When rhombohedral HgBHS (R3m) is calculated with r2SCAN+rVV10, the average Bader volume per Hg atom is 28.2 Å^3, the average Bader volume per B atom is 3.6 Å^3, the average Bader volume per H atom is 9.5 Å^3 and the average Bader volume per S atom is 22.1 Å^3. We ran r2SCAN on monoclinic In3CuCa2 (Cm) and found that its average Bader volume per Ca atom is 15.3 Å^3, its average Bader volume per Cu atom is 22.9 Å^3 and its average Bader volume per In atom is 31.5 Å^3. We ran r2SCAN+rVV10 on orthorhombic copper monoselenide and found that its average Bader volume per Cu atom is 14.6 Å^3 and its average Bader volume per Se atom is 24.6 Å^3. When orthorhombic Al3CuY (Pnma) is calculated with r2SCAN, the average Bader volume per Y atom is 16.8 Å^3, the average Bader volume per Cu atom is 26.0 Å^3 and the average Bader volume per Al atom is 15.4 Å^3. We ran r2SCAN on rhombohedral Ga2Cr3V3 (R32) and found that its average Bader volume per V atom is 12.2 Å^3, its average Bader volume per Cr atom is 13.4 Å^3 and its average Bader volume per Ga atom is 17.2 Å^3. We ran r2SCAN on monoclinic KLiYF5 (potassium lithium yttrium fluoride) (P2_1/c) and found that its average Bader volume per K atom is 18.5 Å^3, its average Bader volume per Li atom is 3.1 Å^3, its average Bader volume per Y atom is 11.6 Å^3 and its average Bader volume per F atom is 15.0 Å^3. When monoclinic KOH (caustic potash) (P2_1/c) is calculated with r2SCAN, the average Bader volume per K atom is 19.7 Å^3, the average Bader volume per O atom is 19.0 Å^3 and the average Bader volume per H atom is 2.1 Å^3. We ran r2SCAN on orthorhombic LaF3 (lanthanum trifluoride) (Pmmn) and found that its average Bader volume per La atom is 16.8 Å^3 and its average Bader volume per F atom is 11.3 Å^3.